First-principles data

* Y2Pd2Al [P4/mbm], (1 0 0)-oriented surface, 11.1 Å film: optB88-vdW electronic DOS in a window of about ±0.2 eV centered on the Fermi energy 0.670 states/eV per atom